Computed values

Task: estimate the r2SCAN meta-GGA result for In₅As₄Sb [R3m].
Answer: theoretical bandgap energy 0.00 eV

Q: What does SCAN give for Hf5Pd3 [P4/mmm] (on the lattice of Hf5Ni3)?
A: The theoretical bandgap energy is 0.00 eV.

Q: What does B1WC give for SrBiSbSnO6 [R3]?
A: The theoretical bandgap energy is 3.38 eV.

Task: estimate the HSE06 hybrid DFT result for BaScSiF [P4/nmm] (+0.75% biaxial strain in the (100) plane) (remark: doubtful: the k-points may have missed a band edge, or a crossing of bands).
Answer: theoretical bandgap energy 1.39 eV

Q: What does HSE06 hybrid DFT give for BaSr₂CaTe₄ [P2/m] (+0.5% biaxial strain in the (100) plane)?
A: The theoretical bandgap energy is 2.38 eV.

Q: What does HSE06+D3(BJ) give for ZrTiSe₂Te₂ [P2/m]?
A: The theoretical bandgap energy is 0.00 eV.

Q: What does B3PW91 give for Gd3CsNa2S6 [C2/m]?
A: The theoretical bandgap energy is 3.30 eV.

Q: What does DFT (PBEsol) give for HfAuZn₂ [Fm3̄m]?
A: The theoretical bandgap energy is 0.00 eV.

Q: What does TPSSh give for In₂GaAl₂As₅ [I4̄m2] (on the lattice of In2GaAl2P5)?
A: The theoretical bandgap energy is 1.74 eV.

Q: What does HSE06 hybrid DFT give for Sb₄Al₄P₃As₅ [Cm]?
A: The theoretical bandgap energy is 0.42 eV.

Task: estimate the DSH result for CdIn₂PbO₆ [R3].
Answer: theoretical bandgap energy 2.38 eV

Q: What does r2SCAN meta-GGA give for NbV₂Zn₃ [C2/m]?
A: The theoretical bandgap energy is 0.00 eV.